Computed values

compound  method  electric field gradient V_zz at the Br site [10²¹ V/m²]  η_Q(Br)  bromine-79 nuclear quadrupole resonance (NQR) frequency [MHz]  ⁷⁹Br quadrupolar coupling constant C_Q [MHz]
vacancy-ordered double perovskite potassium hexabromopalladate(IV)  r²SCAN+rVV10  54.28  0.00  202.6  405.19